Q: What does DFT (r2SCAN) give for an O atom (bonded to 2 In, 1 Ga and 1 Zn; 2.71 Å from the defect) at an O vacancy holding one H (charge +1; as H on metal; the missing O was bonded to 2 Ga and 1 Zn; nearest metals Ga at 1.8 Å, Zn at 2.1 Å, Ga at 2.3 Å, Zn at 2.9 Å and In at 3.2 Å) in amorphous In-Ga-Zn oxide (In:Ga:Zn = 2:1:2) (remark: not checked against measurements; a learned potential made the glass; without the cell's charged background, about 0.2 eV higher per unit of positive charge; with the core hole its sign may differ)?
A: The O 1s binding energy shift without final-state effects, relative to the O average in the defect-free film is 0.22 eV and the defect-induced initial-state shift in the O 1s binding energy of the same atom is -0.03 eV.